Computed values

2H-AlN, Cr_Al center, +1 charge state with 2 unpaired e⁻ by r2SCAN => separation between the chromium atom and each of its 3 nearest nitrogen atoms 1.87 angstrom, spring constant along the Cr–N axis for each of the 3 nearest N atoms 11.5 eV/Å², Cr–N distance (4th nearest N atom) 1.89 angstrom, spring constant along the line from chromium to the 4th closest nitrogen atom 9.8 eV/Å²
β-Si₃N₄ (P6₃/m, #176), Cr_Si center, uncharged, 2 unpaired e⁻ by r2SCAN => nearest-neighbor Cr–N distance 1.80 angstrom, radial force constant of the shortest Cr–N pair 18.3 eV/Å², d(Cr–N) for the 2nd–4th nearest N atoms 1.84 angstrom, radial force constant k_r between Cr and each of the 2nd to 4th closest neighbouring N atoms 14.7 eV/Å²